optB88-vdW//r²SCAN+rVV10 run on amorphous SiO2 with 4.1 OH per nm², reaction [C2H3O2]* + Ru(PhEt)(Et-chd) → [C2H3O2]Ru(PhEt)* + Et-chd (Ru(PhEt)(Et-chd) = (1-ethyl-1,4-cyclohexadiene)(ethylbenzene)ruthenium) at a full inhibitor layer of acetic acid (bound by AcOH + OH* → C2H3O2* + H2O; 3.4 per nm²), 1.45 nm² cell (remark: not checked against measurements; one patch of a glass that a learned potential made; the slab has a lower form) finished: ΔEr for non-interacting reactants going to non-interacting products = 1.93 eV
r2SCAN meta-GGA run on low-density amorphous structure of InGaZnO4 at 4.75 grams per cubic centimetre, O atom (bonded to 2 In and 1 Ga; 3.41 Å from the defect) at an O vacancy holding two H (charge 0; as two H on metals; the missing O was bonded to 1 Ga and 2 Zn; nearest metals Ga at 1.8 Å, Zn at 2.0 Å, Zn at 2.8 Å, In at 2.9 Å and Ga at 3.7 Å) (remark: not checked against measurements; a learned potential made the glass; with the core hole its sign may differ) finished: O 1s binding energy shift without final-state effects, relative to the O average in the defect-free film = 0.16 eV, change in the atom's initial-state O 1s binding energy on introducing the defect = -0.09 eV